Formula	Symmetry	Functional	Remark	Top optical phonon [cm⁻¹]
CsAuICl	Cm	SevenNet-0 (machine-learned potential)	doubtful: it relaxed to a cell whose proportions differ from the given one's by over 8%; without LO-TO splitting	301